crystal, symmetry, theory, formation energy by the RPA [eV per atom], cohesive energy by the RPA [eV per atom]
YNiAl, P-62m, the RPA on formation and cohesion (on r2SCAN's orbitals), -0.62, 4.54